Computed values

When a PKA on the N sublattice of Si$_3$N$_4$ (trisilicon tetranitride) (β-Si$_3$N$_4$ lattice, threefold-axis site, 3 Si nearest neighbours, 182-atom supercell, 0 K, displacement direction [-0.96 1 -0.04 0.97], 15° from the closest bond direction, line passing 0.5 Å from the Si atom 1.7 Å ahead, one trajectory after a 42.8 eV kick) is calculated with r2SCAN molecular dynamics, the distance of the struck atom from its site (at 2.32 fs) is 0.54 Å, the distance of the struck atom from its site (at 3.77 fs) is 0.80 Å, the distance of the struck atom from its site (at 5.58 fs) is 0.93 Å, the distance of the struck atom from its site (at 7.89 fs) is 0.98 Å, the distance of the struck atom from its site (at 12.16 fs) is 1.19 Å and the distance of the struck atom from its site (at 17.73 fs) is 1.57 Å.